1. Ba3V2O8 in R-3m, at 12 GPa: DFT-r2SCAN (remark: doubtful: two programs disagree under PBEsol) d_min(Ba–first shell) 2.533 Å
2. Ba2BiSbO6 in R-3, +1% biaxial strain in the (0001) plane: DFT-r2SCAN (remark: doubtful: two programs disagree under PBEsol) d_min(Ba–first shell) 2.785 Å, distance from Ba to its farthest first-shell neighbor 2.785 Å
3. rhombohedral barium bismuthate in R3̄, rhombohedral, (112̄0) in-plane biaxial strain of +0.75%: DFT-r2SCAN (remark: doubtful: two programs disagree under PBEsol) d_min(Ba–first shell) 2.710 Å, distance from Ba to its farthest first-shell neighbor 2.824 Å
4. Ba2MgIn3 in Cm: DFT-r2SCAN d_min(Ba–first shell) 3.565 Å, distance from Ba to its farthest first-shell neighbor 4.425 Å
5. AgBa₂Cu₃O₄ in C2/m, monoclinic: DFT-HSE06 d_min(Ba–first shell) 2.571 Å, distance from Ba to its farthest first-shell neighbor 3.053 Å